Simulation summary

gas-phase reaction NbF4 → NbF3 + F by ωB97M(2)//PBE0-D3(BJ) (remark: not checked against measurements; a ground state's spin is unsure) → BDE_298 552.4 kJ mol⁻¹